First-principles data

At the PBEsol on HSE06 geometries level, the La-Si pair (La_Zr–Si_Zr) in monoclinic zirconium oxide (0 charge state, S = 1/2, symmetry close to C1) (remark: a lower, rearranged state exists) shows a net spin on all the La atoms of 0.01 electrons, a net spin on all the O atoms of 1.00 electrons, a net spin on all the Si atoms of 0.00 electrons and a net spin on all the Zr atoms of -0.02 electrons.

According to r²SCAN, a Ga atom (bonded to 5 O; 3.44 Å from the defect) at interstitial H (charge -1; as a hydroxyl; nearest metals Ga at 2.3 Å, Ga at 2.4 Å, In at 2.8 Å, In at 3.0 Å and In at 3.1 Å) in non-crystalline In-Ga oxide of metal composition In:Ga = 3:1 (remark: such values missed their lab check; a learned potential made the glass; it may ionize in a larger cell; metals trap two of the electrons, and in HSE06 such forms are almost never as stable as charge +1) has a quadrupole coupling C_Q of ⁷¹Ga of 10.9 MHz and a field-gradient asymmetry η of 0.44.

According to r2SCAN-D4/SMD//B3LYP-D4, the wet-etch step in which aqueous H2O2 breaks the Al-O bond of the Al2O3 cluster model Al(OH)2(H2O)-OAl(OH)2(H2O) while keeping its own O-O bond (3 additional explicit water molecules, 1 M etchant, pathway in which the metal first binds the incoming group) (remark: this method missed its lab check; the metal has fewer neighbors than in many solids, so may react far more easily than its film; the metal may hold too few waters; ωB97M-V's barriers on metals are below measured ones; forms with a further bridge, which can be much lower, were left out) has a Gibbs energy barrier at 25 °C (largest rise from the reactants or any minimum reached first) of 43.8 kJ/mol and a log10 of the Eyring rate per bond in s⁻¹ (25 °C, 1 mol/L of etchant) of 5.1.

According to harmonic transition-state theory on RPBE//rev-vdW-DF2, the reaction CH3NH2* → CH3* + NH2* on Si/Ti-terminated Ti5Si3(0001) (remark: the program warned about an electronic state) has a log10 of the forward rate constant in s⁻¹ (200 °C) of -2.9, a log10 of the forward rate constant in s⁻¹ (300 °C) of -0.2, a log10 of the forward rate constant in s⁻¹ (400 °C) of 1.7, a log10 of the backward rate constant in s⁻¹ (300 °C, per site at unit coverages) of -13.3 and a log10 of the reaction probability per collision from the gas (300 °C) of -10.0.

According to RPBE on r2SCAN+rVV10 geometries, isolated Sn atom on substrate-free 1T-HfSe2 single layer with a cross-layer Se vacancy pair on nearest-neighbour top and bottom sites (remark: the same calculation in r2SCAN+rVV10 missed its lab check; may not be converged; the empty opening is metastable) has a binding energy (at its deepest site, against the free atom, positive if bound) of 2.44 eV, an energy relative to the free atom (at the transition state for passing through) of -2.13 eV, an energy relative to an adatom on the pristine sheet (at its deepest site) of -0.82 eV and an energy relative to an adatom on the pristine sheet (at the transition state for passing through) of -0.51 eV.

According to r2SCAN+rVV10//rev-vdW-DF2, CH2C(CH2)N* → CH2C(CH)N* + H* on η2-CuAl(001) (Al/Cu-terminated, axis convention b < c < a) (remark: the same calculation in rev-vdW-DF2 missed its lab check) has an activation barrier from the adsorbed reactant of 2.19 eV.

At the HSE06 on r2SCAN geometries level, O substituting for Sb at the Sb core of a 90° Shockley partial in cubic GaSb (gallium(III) antimonide) in No. 216 (Burgers vector 1/6⟨112⟩, line along ⟨110⟩, glide plane (111), core structure: glide set, with the double-period reconstruction, one defect per 17.3 Å of line) (remark: not checked against measurements; an electronic state is unsure) shows a most stable charge state (at the core, Fermi level at mid-gap) of -1 e, a most stable charge state (in the bulk, Fermi level at mid-gap) of -1 e and a transition level above the bulk valence band (+1/-1, in the bulk) of 0.39 eV.

According to PBEsol ΔSCF on r2SCAN+rVV10 geometries, an O atom (in a molecule with no bond to the surface; bonded to 2 H; accepting an H bond from O, donating 2 H bonds to O) of intact adsorbed H2O on α-cristobalite SiO2(101) with 2.4 OSiMe3 and 2.4 OH per nm² (coverage 0.61 per nm²) (remark: not checked against measurements; one of several forms of this termination) has a core-level O 1s binding-energy shift (relative to O bonded to 2 H in gaseous H2O) of -2.27 eV.

At the HSE06 level, polar orthorhombic Hf0.5Zr0.5O2 whose cation sites are 3.12% Ga and 3.12% Sc, with 1.56% of the O sites vacant to compensate (stress-free, one Hf15Zr15GaScO63 SQS, monodomain, 1 = long axis, 3 = polarization direction with fluorite as the nonpolar reference) (remark: not checked against measurements) shows an elastic constant C11 of 340 GPa, an elastic constant C22 of 400 GPa, an elastic constant C33 of 402 GPa, an elastic constant C23 of 130 GPa, an elastic constant C13 of 99 GPa and an elastic constant C12 of 131 GPa.

At the r2SCAN molecular dynamics level, the recoil ejection of AlF3 from the surface of fluorinated α-Al2O3(0001), 15.3 F nm⁻² in bridging sites (6.572 eV outward normal kick, whole AlF3 moiety with shared ligands, anchored by 3 Al-O and 3 F-Al bonds, Al 0.84 Å below the highest atom, 1.37 nm² cell, 0 K, 1 trajectory) (remark: may be off, as the trajectory didn't conserve energy well) shows a rise of the AlF3 (at 15.09 fs) of 0.53 Å, a rise of the AlF3 (at 37.54 fs) of 1.04 Å, a rise of the AlF3 (at 79.54 fs) of 1.52 Å, a rise of the AlF3 (at 145.54 fs) of 2.01 Å and a rise of the AlF3 (at 223.53 fs) of 2.51 Å.

According to HSE06 (partly with r2SCAN force constants) + T-matrix and Boltzmann transport, a Ti dopant on a Ga site (Ti_Ga) in GaAs (gallium(III) arsenide) (q = -1, S = 2/2, without phonon–carrier scattering, n_def = 1×10²⁰ cm⁻³) (remark: the same calculation in r2SCAN missed its lab check on dopants that give free carriers; the defect's scattering is probably a little low; leaves out scattering by the defect's spin or reorientation; from a small supercell, whose images affect the defect strongly) has a lattice thermal conductivity at 300 K (free paths limited by boundaries to 20 nm) of 6.31 W/(m K), a lattice thermal conductivity at 300 K (free paths limited by boundaries to 100 nm) of 12.8 W/(m K) and a lattice thermal conductivity at 300 K (free paths limited by boundaries to 1000 nm) of 22.1 W/(m K).

According to r2SCAN+rVV10, an O vacancy near the interface of Al2O3 on Al0.25Ga0.75N(0001) (1.1 Å into the amorphous Al2O3 from interface 1, the Ga face, (0001), of Al0.25Ga0.75N against Al2O3, total charge 0, reaction: the O vacancy + H2 → 2 H on its cations) (remark: one path at one site in one model; a doubtful saddle; no saddle lies above both ends; not checked against measurements) has an energy of the transition state relative to the neutral site alone and H2 in the gas of 0.96 eV.

According to HSE06, the N-O pair (N_B–O_N) in hexagonal boron nitride (at the measured lattice, charge 0, Cs symmetry, atom: the defect's O, with 2 B as neighbours) has a single-atom (Einstein) wavenumber (stiffest axis, with all other atoms held) of 949 cm-1.

According to binary-encounter-Bethe (BEB) theory on G0W0 levels//ωB97X-D3(BJ), gaseous SH(OMe) (name: hydrido(methoxo)sulfur) (remark: not checked against measurements) has an electron-impact ionization rate coefficient (Maxwellian electrons, kT = 2 eV) of 2.3e-16 m³/s, an electron-impact ionization rate coefficient (Maxwellian electrons, kT = 3 eV) of 1.8e-15 m³/s, an electron-impact ionization rate coefficient (Maxwellian electrons, kT = 5 eV) of 1.2e-14 m³/s and an electron-impact ionization rate coefficient (Maxwellian electrons, kT = 10 eV) of 6e-14 m³/s.

At the DD-RSH-CAM level, In on Ti's site in cubic SrTiO3 in Pm-3m shows a displacement of the In atom from the lattice site (charge +1) of 0.05 Å.

According to rev-vdW-DF2, an ordered monolayer of the alcohol C18H38O (R-OH → RO* + H*, R = octadecyl, H* on a surface anion) on pristine AlN(10-10) (2.59 molecules/nm², 2 per cell) (remark: not checked against measurements) has a reaction energy per molecule (from the uncoated surface and the gas, negative if favourable) of -4.56 eV and a reaction energy per area (from the uncoated surface and the gas, negative if favourable) of -11.8 eV/nm².

According to PBE0-D3(BJ)//ωB97X-D3(BJ), the post-reaction complex for the gas-phase ligand metathesis Al(CH3)2Cl + BBr3 → Al(CH3)BrCl + BBr2CH3 (multiplicity: singlet) (remark: not checked against measurements) has an enthalpy at 298 K relative to the separated reactants of -157.8 kJ/mol.

At the r²SCAN level, In at the Σ11 (113)[1-10] symmetric tilt grain boundary in bcc Mo (substituting for Mo 2.3 Å from the boundary plane, one solute atom per 0.99 nm²) (remark: this method missed its lab check) shows a segregation energy from a substitutional site in bulk Mo (negative if bound) of -0.43 eV.

At the RPBE//r2SCAN+rVV10 level, the reaction Hf(DME)* + 4 F* → Hf vacancy + HfF4(DME)(g) (DME = 1,2-dimethoxyethane) at a top Hf atom (originally bonded to 6 F) on HfF4 (100) (surface area of 1.52 nm² per cell) (remark: not checked against measurements) shows a desorption energy of the etch product of -0.16 eV.

At the RPBE level, a 5-atom tin cluster supported on clean CoSi2(111) with Si-Co-Si trilayer termination (unreacted with the surface) (remark: the same calculation in r2SCAN+rVV10 missed its lab check; a larger cell may hold a lower, longer shape) shows an energy of the heaped or upright form less the flat-lying form of 0.88 eV.

According to LC-ωPBE-D3(BJ)/SMD//B3LYP-D4, Si(C2H5)(CH3)2-OSiH3 (cluster model of a silylated oxide or low-k film) undergoing Si-O bond cleavage by F⁻ in water (3 added explicit waters, c(etchant) = 1 mol/L, direct no-adduct path instead of the lowest path located) (remark: this method missed its lab check) has a Gibbs energy barrier at 25 °C (largest rise from the reactants or any minimum reached first) of 102.9 kJ/mol.

At the HSE06 level, C on N's site with added H near the interface of Si3N4 on the polar faces of GaN (6.0 Å into the GaN from interface 2, the N face, (000-1), of GaN against Si3N4) (remark: one site in one model; not checked against measurements) shows a binding energy (positive if bound) relative to interstitial H 4.9 Å into the GaN (Fermi level at the VBM of GaN) of 0.41 eV, a binding energy (positive if bound) relative to interstitial H 4.9 Å into the GaN (Fermi level at mid-gap of GaN) of 0.41 eV and a binding energy (positive if bound) relative to interstitial H 4.9 Å into the GaN (Fermi level at the CBM of GaN) of 0.41 eV.

At the optB88-vdW//rev-vdW-DF2 level, the SiH3N(CH3)2* → N(CH3)2* + SiH3* step on Si-terminated C54 TiSi2(111) at a C6H6 pre-coverage of 1.7 nm⁻² (in-plane cell area 1.82 nm²) (remark: the same calculation in rev-vdW-DF2 missed its lab check on clean surfaces' barriers; the barrier may be too high, as the path starts above the reactants' lowest state; any barrier to entering the layer is left out) shows an energy of the transition state relative to the gas-phase reactant of -0.72 eV.

At the RPBE//rev-vdW-DF2 level, CH3CCHCCH* → CH2CCHCCH* + H* on the Sc/Si-terminated ScSi(010) surface (lattice constants c < a < b) (remark: not checked against measurements) shows a reaction energy (each species adsorbed separately) of 0.28 eV.

At the CCSD(T)//ωB97X-D3(BJ) level, the gas-phase dissociative electron attachment e⁻ + GeCl2(OMe2) → GeCl2⁻ + Me2O (remark: not checked against measurements) shows a thermochemical threshold energy at 0 K of -0.74 eV.

According to r2SCAN+rVV10//rev-vdW-DF2, the reaction Ru(cymene)(chd)* → Ru(cyclo[CH2CHCHCHCHCH])(cymene)* + H* on Ru(10-15) precovered with 5.9 O per nm² (1.69 nm² cell, chd: 1,3-cyclohexadiene, cymene: p-cymene) (remark: the same calculation in rev-vdW-DF2 missed its lab check on clean surfaces' barriers; the layer rearranges into a higher form than its reference, and a lower one may exist; an adsorbate's ring lies on the surface, and has nearly left its metal; an adsorbed state may be short-lived; it may split as it lands; the barrier may be far too high, as the path may not begin at the reactant's lowest pose; the search may have missed a lower arrangement of the layer) has an activation barrier from the adsorbed reactant of 0.81 eV.

According to BEEF-vdW on rev-vdW-DF2 geometries, an ordered monolayer of the phosphonic acid C6H7O3P (R-PO(OH)2 → RPO3H* + H*, R = phenyl, H* on a surface anion) on pristine MgO(100) (3.79 molecules/nm², 2 per cell) (remark: not checked against measurements; protons moved, so the layer isn't quite the equation's product; the molecules pull a cation off the surface, and may etch it) has a reaction energy per molecule (from the uncoated surface and the gas, negative if favourable) of -2.51 eV.

At the r²SCAN level, a Rh dopant on an In site (Rh_In) in tetragonal AlInP2 in No. 115 (remark: this charge state isn't settled) shows a distance from the Rh atom to its nearest neighbour, P (charge 0) of 2.32 Å, a displacement of the Rh atom from the lattice site (charge 0) of 0.03 Å, a distance from the Rh atom to its nearest neighbour, P (charge -1) of 2.31 Å, a displacement of the Rh atom from the lattice site (charge -1) of 0.03 Å, a distance from the Rh atom to its nearest neighbour, P (charge -2) of 2.34 Å and a displacement of the Rh atom from the lattice site (charge -2) of 0.03 Å.

At the r²SCAN level, an O atom (bonded to 3 In and 1 Zn; 2.84 Å from the defect) at an O vacancy (charge +2; the missing O was bonded to 2 In and 2 Zn; nearest metals Zn at 2.1 Å, In at 2.2 Å, In at 2.3 Å, Zn at 2.5 Å and Ga at 2.7 Å) in amorphous InGaZnO4 (cooled at 3 K/ps) (remark: such values missed their lab check; a learned potential made the glass; includes a lasting rearrangement of the glass) shows a quadrupole coupling C_Q of ¹⁷O of 1.54 MHz and a field-gradient asymmetry η of 0.83.

At the r²SCAN level, an O atom (bonded to 1 Ga and 2 Zn at 1.80 to 1.98 Å) in amorphous Ga-Zn oxide (Ga:Zn = 1:5) (defect-free, quenched sample 3) (remark: such values missed their lab check; a learned potential made the glass) shows a quadrupole coupling C_Q of ¹⁷O of 4.84 MHz and a field-gradient asymmetry η of 0.58.

According to RPBE, Al3Sc in Pm-3m (L12 structure, under a constant hydrostatic tension of 2 GPa, in shear on (111) along [11-2], other stresses relaxed, stress and strain counted from the hydrostatic state) has a true shear stress (at 1.4% shear strain) of 0.91 GPa, a true shear stress (at 3.5% shear strain) of 2.18 GPa, a true shear stress (at 7% shear strain) of 3.88 GPa, a true shear stress (at 10.5% shear strain) of 4.66 GPa, a true shear stress (at 12.2% shear strain) of 4.69 GPa and a true shear stress (at 14% shear strain) of 4.80 GPa.

At the HSE06 on r2SCAN geometries level, an O atom (bonded to 2 In, 1 Ga and 1 Zn; 3.52 Å from the defect) at an O vacancy holding one H (charge -1; as H on metal; the missing O was bonded to 2 In and 2 Ga; nearest metals Ga at 1.7 Å, Ga at 1.9 Å, In at 2.9 Å, In at 3.4 Å and In at 3.4 Å) in amorphous In-Ga-Zn oxide (In:Ga:Zn = 3:2:1) (remark: such values missed their lab check; a learned potential made the glass; it may ionize in a larger cell; metals trap two of the electrons, and in HSE06 such forms are almost never as stable as charge +1; includes a lasting rearrangement of the glass) shows a quadrupole coupling C_Q of ¹⁷O of 2.66 MHz.